{"formula": "DyCrO₄ (dysprosium chromium oxide)", "sg": "I4₁22", "xc": "r2SCAN+U shifted to the HSE06 gap", "refractive index at 589 nm (across c)": 2.45, "refractive index at 589 nm (along c)": 2.61}
{"formula": "LiCrSnS₄ (lithium chromium tin sulfide)", "sg": "Imma", "xc": "r2SCAN shifted to the HSE06 gap", "refractive index at 589 nm (along a)": 3.00, "refractive index at 589 nm (along b)": 2.91, "refractive index at 589 nm (along c)": 2.99}
{"formula": "Sr₂Cu₂Cl₇ (strontium copper chloride)", "sg": "C2/m", "xc": "r2SCAN+rVV10 shifted to the HSE06 gap", "refractive index at 589 nm (at 11° from a)": 0.00, "refractive index at 589 nm (along b)": 1.70, "refractive index at 589 nm (at 19° from c)": 1.75}
{"formula": "Mg₂CdP₂ (magnesium cadmium phosphide)", "sg": "P3m1", "xc": "r2SCAN shifted to the HSE06 gap", "refractive index at 589 nm (across c)": 3.54, "refractive index at 589 nm (along c)": 3.71}
{"formula": "Sc(SO4)(OH)", "sg": "C2/c", "xc": "r2SCAN shifted to the HSE06 gap", "refractive index at 589 nm (at 29° from a)": 1.64, "refractive index at 589 nm (along b)": 1.68, "refractive index at 589 nm (at 59° from c)": 1.69}
{"formula": "CaBeNbN₃ (calcium beryllium niobium nitride)", "sg": "P2₁/m", "xc": "r2SCAN shifted to the HSE06 gap", "refractive index at 589 nm (at 30° from c)": 2.71, "refractive index at 589 nm (at 45° from a)": 3.18, "refractive index at 589 nm (along b)": 3.72}
{"formula": "NaBiS2", "sg": "R-3m", "xc": "r2SCAN shifted to the HSE06 gap + spin-orbit coupling", "refractive index at 589 nm (across c)": 4.02, "refractive index at 589 nm (along c)": 3.28}
{"formula": "NiV₂(PO₄)₃", "sg": "P1̄", "xc": "r2SCAN+U shifted to the HSE06 gap", "refractive index at 589 nm (at 19° from c)": 0.80, "refractive index at 589 nm (nearly perpendicular to the bc plane)": 1.48, "refractive index at 589 nm (at 47° from b)": 1.66}